compound, case, functional, remark, result
Al(CH3)2Cl* dissociation to Al(CH3)2* + Cl* on the NiAl(110) surface exposing both Al and Ni, -, RPBE//rev-vdW-DF2, the saddle has no imaginary mode on a rigid slab, "intrinsic activation energy of the surface step, from the adsorbed reactant 0.31 eV; transition-state energy relative to the gas-phase reactant 0.05 eV"
"aqueous conversion of [Cu(CH2N5)2(H2O)3] (square pyramidal, doublet, ligand bound by 2 ring N) to [Cu(CH2N5)2(H2O)2] (square planar, doublet, ligand bound by 2 ring N)", "balanced by liquid water; ligand, in any protonation state: 5-aminotetrazolate", LC-ωPBE-D3(BJ)/SMD//B3LYP-D4 with no outer waters, not checked against measurements, standard ΔG at 25 °C 4.5 kJ/mol
wurtzite AlN with Zn on 16.7% of the cation sites and Ti on 16.7% of the cation sites, "(0001) film at 0% biaxial strain, one quasi-random Al32Zn8Ti8N48 cell, single domain", DFT-r2SCAN, not checked against measurements, "piezoelectric tensor component e33 1.53 C/m2; piezoelectric tensor component e31 -0.51 C/m2; piezoelectric tensor component e15 -0.22 C/m2; piezoelectric stress constant e31,f of a clamped thin film -1.13 C/m2"
gas-phase electron-impact dissociative ionization SiBr2I + e⁻ → I⁺ + SiBr2 + 2e⁻, -, CCSD(T)//ωB97X-D3(BJ), not checked against measurements, thermodynamic energy threshold E_thr at 0 K 11.60 eV